First-principles data

Compound  Space group  Theory  Remark  Result
SrMg(100) on top of CsF(100)  -  r2SCAN+rVV10 with HSE06 band edges  this method failed a lab check: a barrier's change between two metals on one substrate  Ec − EF at the interface 0.736 eV; EF − Ev at the interface 6.61 eV
I4/mmm SrO2(001) on F-43m InP(110)  -  r2SCAN+rVV10  -  work of separation 0.793 J/m2; shortest nearest-neighbour distance across the interface 1.57 angstrom; interface dipole (ID) -0.936 eV
Sc2Se3  Fddd  DFT-r2SCAN  -  magnetization M 0.00 μB per atom
NbRuSb(110)/Si(110)  -  r2SCAN+rVV10  -  work of separation 2.64 J/m2; shortest nearest-neighbour distance across the interface 2.44 angstrom; interface dipole (ID) -1.15 eV
Li(100)/Co2MnSi(111), coincidence cell 3  -  r2SCAN+rVV10  -  work of separation 2.48 J/m2; shortest nearest-neighbour distance across the interface 2.40 angstrom; contact potential across the interface -2.13 eV
Fm-3m NiSi2(111) on F-43m BAs(110)  -  r2SCAN+rVV10  -  shortest nearest-neighbour distance across the interface 2.01 angstrom; interface dipole (ID) -0.353 eV
Ag3PSe4(010)/Ac2O3(0001)  -  r2SCAN+rVV10  -  work of separation 0.469 J/m2; shortest nearest-neighbour distance across the interface 2.24 angstrom; interface dipole (ID) 0.554 eV
Al(111) on top of ZnCO3(10-14)  -  r2SCAN+rVV10 with HSE06 band edges  this method failed a lab check: a barrier's change between two metals on one substrate  Ec − EF at the interface 1.76 eV; EF − Ev at the interface 4.08 eV
BeO(10-10) on P(010)  -  r2SCAN+rVV10 with HSE06 band edges  -  VBO (BeO − P) -4.14 eV; CBO (BeO − P) 5.06 eV
NdScO3(100) on CuInS2(110)  -  r2SCAN+rVV10 with HSE06 band edges  4f levels left out  VBO (NdScO3 − CuInS2) -2.04 eV; CBO (NdScO3 − CuInS2) 2.89 eV
BaB2Se6(001) on Ge(110)  -  r2SCAN+rVV10 with HSE06 band edges  -  VBO (BaB2Se6 − Ge) -1.58 eV; CBO (BaB2Se6 − Ge) 0.344 eV
GaAs0.8125P0.1875/In0.25Al0.75As interface grown on GaAs(001)  -  HSE06 with spin–orbit coupling  -  CBO (In0.25Al0.75As − GaAs0.8125P0.1875) 0.0798 eV; VBO (GaAs0.8125P0.1875 − In0.25Al0.75As) 0.252 eV; computed energy gap of GaAs0.8125P0.1875 1.46 eV; computed energy gap of In0.25Al0.75As 1.79 eV